Computed values

formula & symmetry & system & theory & remark & cell spin magnetic moment [Bohr magnetons] & largest atomic spin magnetic moment [Bohr magnetons] \\
\hline
W3MoSe3Te5 & No. 8 & Nb_W (site 2 of 3), substituted fraction x = 1/6 & r2SCAN+rVV10 & doubtful: the moment doesn't fit the electron count, so bands are partly filled on this k-mesh & 0.750 & 0.153 \\
Sr2ScRuO6 & No. 12 & neutral Sc_Sr, 30-atom simulation cell & HLE17 & not the ground state & 8 & 1.885 \\